Calculated properties

Q: What does r2SCAN give for the 119Sn Mössbauer effect in Y3RuPt2InSn2 in Amm2?
A: The Sn isomer shift relative to CaSnO3 or SnO2 is 1.69 mm/s, the nuclear quadrupole splitting of Sn is -0.08 mm/s, the electric field gradient (EFG) V_zz at tin nuclei is 1.02 ×10²¹ V/m² and the asymmetry parameter of the electric field gradient at Sn is 0.08.

Task: estimate the r2SCAN result for the 119Sn Mössbauer effect in Zn3Sn in P-1.
Answer: Sn isomer shift relative to CaSnO3 or SnO2 2.34 mm/s, nuclear quadrupole splitting of Sn -0.40 mm/s, electric field gradient (EFG) V_zz at tin nuclei 4.86 ×10²¹ V/m² and asymmetry parameter of the electric field gradient at Sn 0.14

Task: estimate the r2SCAN result for the 119Sn Mössbauer spectrum of ScPt9Sn2 in P4/mmm.
Answer: Sn isomer shift relative to CaSnO3 or SnO2 1.44 mm/s, nuclear quadrupole splitting of Sn -0.09 mm/s, electric field gradient (EFG) V_zz at tin nuclei 1.06 ×10²¹ V/m² and asymmetry parameter of the electric field gradient at Sn 0.00

Task: estimate the r2SCAN result for the 119Sn Mössbauer spectrum of Sr3Pt8Sn in R3m.
Answer: Sn isomer shift relative to CaSnO3 or SnO2 2.69 mm/s, nuclear quadrupole splitting of Sn 0.49 mm/s, electric field gradient (EFG) V_zz at tin nuclei -5.93 ×10²¹ V/m² and asymmetry parameter of the electric field gradient at Sn 0.00

Task: estimate the r2SCAN result for the 119Sn Mössbauer effect in Ti6PdSn2 in P-62m.
Answer: Sn isomer shift relative to CaSnO3 or SnO2 1.72 mm/s, nuclear quadrupole splitting of Sn -1.42 mm/s, electric field gradient (EFG) V_zz at tin nuclei 17.1 ×10²¹ V/m² and asymmetry parameter of the electric field gradient at Sn 0.04

Task: estimate the r2SCAN result for the 119Sn Mössbauer effect in MgIn3Sn2 in Cmmm.
Answer: Sn isomer shift relative to CaSnO3 or SnO2 2.78 mm/s, nuclear quadrupole splitting of Sn 0.36 mm/s, electric field gradient (EFG) V_zz at tin nuclei -4.34 ×10²¹ V/m² and asymmetry parameter of the electric field gradient at Sn 0.30

Q: What does r2SCAN give for the 119Sn Mössbauer effect in Au2SnSb in Pmmm?
A: The Sn isomer shift relative to CaSnO3 or SnO2 is 2.46 mm/s, the nuclear quadrupole splitting of Sn is -0.13 mm/s, the electric field gradient (EFG) V_zz at tin nuclei is 1.52 ×10²¹ V/m² and the asymmetry parameter of the electric field gradient at Sn is 0.37.

Task: estimate the r2SCAN result for the 119Sn Mössbauer effect in FeAgSn4 in I4/mcm.
Answer: Sn isomer shift relative to CaSnO3 or SnO2 2.34 mm/s, nuclear quadrupole splitting of Sn -0.78 mm/s, electric field gradient (EFG) V_zz at tin nuclei 8.85 ×10²¹ V/m² and asymmetry parameter of the electric field gradient at Sn 0.60

Q: What does r2SCAN+rVV10 give for the 119Sn Mössbauer effect in SnBi in P4/nmm?
A: The Sn isomer shift relative to CaSnO3 or SnO2 is 2.85 mm/s and the nuclear quadrupole splitting of Sn is 0.01 mm/s.

Task: estimate the r2SCAN result for the 119Sn Mössbauer effect in PtAu2Sn2Ge2 in C2/m.
Answer: Sn isomer shift relative to CaSnO3 or SnO2 2.33 mm/s, nuclear quadrupole splitting of Sn -1.43 mm/s, electric field gradient (EFG) V_zz at tin nuclei 16.8 ×10²¹ V/m² and asymmetry parameter of the electric field gradient at Sn 0.40

Q: What does r2SCAN give for the 119Sn Mössbauer effect in Rh3Sn2 in P-3m1?
A: The Sn isomer shift relative to CaSnO3 or SnO2 is 1.49 mm/s, the nuclear quadrupole splitting of Sn is -0.47 mm/s, the electric field gradient (EFG) V_zz at tin nuclei is 5.63 ×10²¹ V/m² and the asymmetry parameter of the electric field gradient at Sn is 0.00.

Task: estimate the r2SCAN result for the 119Sn Mössbauer effect in BaPd4SnP2 in P4/mmm.
Answer: Sn isomer shift relative to CaSnO3 or SnO2 1.93 mm/s, nuclear quadrupole splitting of Sn 0.39 mm/s, electric field gradient (EFG) V_zz at tin nuclei -4.65 ×10²¹ V/m² and asymmetry parameter of the electric field gradient at Sn 0.00